Simulation summary

Compound & Space group & Case & Method & Remark & Result \\
\hline
Cu$_2$MgPtSc$_4$ & R$\bar{3}$m, #166 & (10$\bar{1}$0) surface plane, slab thickness = 5.4 Å & hybrid DFT (HSE06) & - & calculated band gap 0.00 eV \\
ordered Zn$_{0.5}$Cd$_{0.5}$Te & P3m1, #156 & indium on the cadmium site (In$_\text{Cd}$) (site 2 of 3), x_In = 11.1% & DFT (LDA) & doubtful: the moment doesn't fit the electron count, so bands are partly filled on this k-mesh & total magnetic moment per cell 0.875 Bohr magnetons; largest atomic spin magnetic moment 0.221 Bohr magnetons \\
Sc$_2$SeSi & Cmcm, #63 & (001) surface plane, slab thickness = 5.6 Å & DFT (LDA) & - & WF 3.67 eV \\
1T-TaTe$_2$ & P$\bar{3}$m1, #164 & two-dimensional (2D) nanosheet, 1-layer & HSE06+D3(BJ) & - & WF 4.47 eV \\
AuGaSe$_2$ & I$\bar{4}$2m, #121 & (101) surface plane, slab thickness = 15.4 Å & WC & - & calculated direct gap E$_g$,dir 1.383 eV \\
LaZn2In & - & (001) film, about 8 Å thick (on the ordered crystal's own axes) & DFT (r2SCAN) & - & WF 3.47 eV \\
AgLa$_2$P$_4$Pd$_3$ & P$\bar{4}$m2, #115 & neutral antisite palladium on the silver sublattice (Pd$_\text{Ag}$), periodic cell with 40 atoms & optB88-vdW & - & density of states within about 0.4 eV of the Fermi energy 0.329 states/eV per atom \\
AgGeO$_5$Ta & C2/c, #15 & platinum on the silver site (Pt$_\text{Ag}$), substituted fraction x = 1/4 & DFT (PBEsol) & - & total magnetic moment per cell 1 Bohr magnetons; largest atomic spin magnetic moment 0.547 Bohr magnetons \\
Ba$_2$NiO$_6$U & Fm$\bar{3}$m, #225 & - & DFT (r2SCAN) & - & mean atomic volume 14.5 Å³/atom \\
Bi$_3$Mg$_8$Pt$_2$ & Cmmm, #65 & - & hybrid DFT (HSE06) & - & calculated band gap 0.00 eV \\
Al$_2$IrRu$_3$Ta$_2$ & P4mm, #99 & - & r²SCAN+SOC & - & calculated band gap 0.00 eV \\
MgZn2S2Se & Imm2 & Sb substituting for Mg, 1 in 9 & DFT (r2SCAN) & - & lattice parameter a 3.909 Å; unit-cell parameter b 3.970 Å; cell length c 16.93 Å; doped-site bond distance d$_{avg}$, averaged over the 4 nearest neighbours 2.766 Å; relative change in mean atomic volume 1.228 % \\